DFT results

Formula & Symmetry & Theory & Magnetic moment per atom [μ_B/atom] \\
\hline
copper dialuminide & Immm & r2SCAN & 0.00 \\
TiFe6Co & I4/mmm & r2SCAN & 1.87 \\